Calculated properties

| Crystal | Symmetry | System | measured | Functional | Remark | Result |
|---|---|---|---|---|---|---|
| PdNi7Ge4Si4 | Pm | - | - | DFT-PBE | - | heat of formation -0.4 eV atom⁻¹ |
| magnesium chromite | Fd-3m | Mn_Cr, 12.5% Mn | - | DFT-PBEsol | not the ground state | net spin magnetisation per cell 25 μB; largest local spin magnetic moment μ_spin 3.700 μB |
| SnSi2Ge3(010) | Imm2 | 6.0 Å film, hydrogen-capped | - | DFT-PBEsol | - | electron affinity χ 3.2 eV |
| W3Nb | Cmmm | - | - | DFT-PBEsol | - | isotropic aggregate VS 2.797 km s⁻¹; Debye temperature derived from elastic moduli 368.7 K |
| NiPdGe2(100) | Pmn2_1 | 3.6 Å film | - | DFT (r2SCAN) | - | density of states within about 0.2 eV of the Fermi energy 0.525 states/eV per atom |
| TaHfSi | Fmmm | Nb_Ta, 12.5% Nb | - | DFT-PBE | - | length of lattice vector a 5.162 Å; lattice constant b 8.819 Å; c lattice constant 9.121 Å; average distance from the impurity site to the 15 nearest atoms 3.096 Å; relative change in mean atomic volume 0.089 % |
| rutile VO2 | P42/mnm | (100) surface, 11.3 Å film | - | DFT-PBEsol | doubtful: differences from other cells or methods may come from unequal k-meshes, smearings or other settings | largest local spin magnetic moment μ_spin 0.922 μB |
| 4H-tin disulfide | - | isolated sheet, 4 layers | - | PBE+D3(BJ) | - | cleavage energy 0.3 J/m² |
| TiPS3 | R-3 | sheet, 1 layer | - | PBE+D3(BJ) | - | heat of formation -0.7 eV atom⁻¹ |
| W3MoS7Se | P3m1 | neutral Se interstitial, 48-atom cell, from the pure elements | - | PBE+D3(BJ) | - | E_f 2.8 eV |
| In | Im-3m | (001) surface, 13.3 Å film | In (I4/mmm): mean surface energy = 0.6 J/m² | DFT-PBE | - | surface energy per unit area 0.4 J/m² |
| rhombohedral indium oxide | - | V_In^0, 30-atom cell | - | DFT-PBE | - | mean outward relaxation of the nearest neighbours around the defect 0.219 Å; maximum host-atom displacement 0.256 Å |